Simulation summary

| Crystal | Symmetry | Theory | Remark | K/G | Speed of longitudinal sound waves [km s⁻¹] | Transverse speed of sound [km s⁻¹] | Debye-averaged speed of sound [km s⁻¹] | T<sub>D</sub> [K] | Minimum lattice contribution to the thermal conductivity [W/(m K)] |
|---|---|---|---|---|---|---|---|---|---|
| TbZn<sub>12</sub> intermetallic | I4/mmm | r2SCAN | metallic, and in good metals electrons carry most of the heat | 1.55 | 4.71 | 2.77 | 3.07 | 370 | 0.93 |
| PdZnAl intermetallic | I4mm | r2SCAN | metallic, and in good metals electrons carry most of the heat | 3.22 | 5.07 | 2.37 | 2.67 | 329 | 0.93 |
| Hf<sub>2</sub>CoP (hafnium cobalt phosphide) | P2<sub>1</sub>/m | r2SCAN | metallic, and in good metals electrons carry most of the heat | 1.83 | 5.09 | 2.86 | 3.19 | 376 | 0.95 |
| Zr<sub>3</sub>CoNiPtAl<sub>3</sub> | P-6 | r2SCAN | metallic, and in good metals electrons carry most of the heat | 2.09 | 5.76 | 3.11 | 3.47 | 407 | 1.0 |
| Mg2AuZn | Cmcm | r2SCAN | metallic, and in good metals electrons carry most of the heat | 2.10 | 4.09 | 2.20 | 2.46 | 280 | 0.69 |
| La4PdIn12 | Im-3m | r2SCAN | metallic, and in good metals electrons carry most of the heat | 1.57 | 3.86 | 2.27 | 2.51 | 252 | 0.53 |
| ScCoNiIn intermetallic | F-43m | r2SCAN | metallic, and in good metals electrons carry most of the heat | 1.68 | 5.40 | 3.11 | 3.46 | 415 | 1.1 |
| VWSn | I4/mmm | r2SCAN | metallic, and in good metals electrons carry most of the heat | 1.98 | 4.84 | 2.66 | 2.97 | 337 | 0.82 |